DFT results

At the Boltzmann equation in r2SCAN+rVV10 level, tetragonal MgBeSn$_{2}$As$_{4}$ [I-4] shows a proportion of κ$_{L}$ due to wave-like phonon tunnelling at 300 K (Boltzmann equation, r2SCAN) of 0.27 %, a lattice thermal conductivity anisotropy ratio κ$_{max}$/κ$_{min}$ at 300 K (BTE, r2SCAN) of 1.10, a lowest directional κ$_{L}$ at 300 K (r2SCAN, phonon BTE) of 14.98 W m⁻¹ K⁻¹, an average frequency-normalised phonon linewidth at 300 K (Boltzmann transport, r2SCAN) of 0.56 % and an isotropic average of the lattice thermal conductivity tensor at 300 K (Boltzmann transport, r2SCAN meta-GGA) of 15.94 W m⁻¹ K⁻¹.